Computed values

Formula, Symmetry, Functional, Result, measured
hexagonal Mn₃Ga, -, r²SCAN, calculated density 6.70 g cm⁻³; ΔE vs. competing phases 19 meV per atom; cohesive energy 3.28 eV/atom; N(EF) 0.59 per eV per atom, "Mn3Ga (tetragonal, I4/mmm): density 7184 kg/m³, or 7.184 g/cm³ (300 K, from X-ray cell)"
NaCuS₂, P2₁/c, r2SCAN+rVV10, calculated density 3.18 g cm⁻³; ΔE vs. competing phases 100 meV per atom; cohesive energy 3.42 eV/atom, -
tetragonal Mo5Si3, I4/mcm, GGA-PBEsol, calculated density 8.34 g cm⁻³; ΔE vs. competing phases -18 meV per atom; N(EF) 0.53 per eV per atom, density 8.19 g/cm³ (W5Si3 type)
Er₃CuSiS₇, P6₃, r2SCAN+rVV10, calculated density 5.85 g cm⁻³; ΔE vs. competing phases -36 meV per atom, "density 5.785 g/cm³ (hexagonal, calculated from X-ray cell)"
Ti3MoC3, Cmcm, GGA-PBEsol, calculated density 5.94 g cm⁻³; ΔE vs. competing phases 57 meV per atom; N(EF) 0.35 per eV per atom, -
Zn₅Te₄Se, I-4, r2SCAN+rVV10, calculated density 5.66 g cm⁻³; ΔE vs. competing phases 9 meV per atom; cohesive energy 2.70 eV/atom, -
Hf₂Pd₃Zn, P-3m1, r²SCAN, calculated density 12.14 g cm⁻³; ΔE vs. competing phases 80 meV per atom; cohesive energy 5.07 eV/atom; N(EF) 0.57 per eV per atom, -
K₆CdO₄, P6₃mc, r2SCAN+rVV10, calculated density 3.24 g cm⁻³; ΔE vs. competing phases -35 meV per atom; cohesive energy 2.97 eV/atom, -
HgCdS₂, P-4m2, r2SCAN+rVV10, calculated density 6.19 g cm⁻³; ΔE vs. competing phases 26 meV per atom; cohesive energy 2.54 eV/atom, -
Ag₂CdGeTe₂S₂, C2, r²SCAN, calculated density 5.52 g cm⁻³; ΔE vs. competing phases 28 meV per atom; cohesive energy 2.94 eV/atom, -
Hf₂NiAsP, P6₃/mmc, r²SCAN, calculated density 10.67 g cm⁻³; ΔE vs. competing phases 7 meV per atom; cohesive energy 5.88 eV/atom; N(EF) 0.17 per eV per atom, -
Fe₈(AsO₄)(PO₄)₇, P1, r2SCAN+U, calculated density 2.71 g cm⁻³; ΔE vs. competing phases 32 meV per atom, -
GaAl3As4, I-42m, r2SCAN+rVV10, calculated density 4.12 g cm⁻³; ΔE vs. competing phases 3 meV per atom; cohesive energy 3.88 eV/atom, -
Ba₂O(SO₄), C2/m, r²SCAN, calculated density 4.54 g cm⁻³; ΔE vs. competing phases 28 meV per atom; cohesive energy 5.16 eV/atom, -
Ti₂FeIrSb₂, I-42d, r²SCAN, calculated density 8.77 g cm⁻³; ΔE vs. competing phases 28 meV per atom; cohesive energy 5.00 eV/atom; N(EF) 0.36 per eV per atom, -
BaLaN₄, C2, r²SCAN, calculated density 5.64 g cm⁻³; ΔE vs. competing phases 31 meV per atom; cohesive energy 5.02 eV/atom; N(EF) 0.53 per eV per atom, -